First-principles data

| formula | space group | system | functional | remark | integrated spin magnetization in the atom's Voronoi volume [electrons] |
|---|---|---|---|---|---|
| β-Si3N4 | P63/m | As on Si's site, charge -2, spin 1/2, about C1 symmetry, nucleus: Si with 4 N at 1.64 to 1.78 Å, 3.54 Å from the atom with the most spin | DD-PBE0 on HSE06 geometries | this charge is never the stable one | 0.014 |